With r2SCAN-D4//ωB97X-D3(BJ), we obtain for the gas-phase dissociative electron attachment e⁻ + AsMe2(OSiMe3) → AsMe2⁻ + OSiMe3 (remark: not checked against measurements) a thermochemical threshold energy at 0 K of 2.97 eV.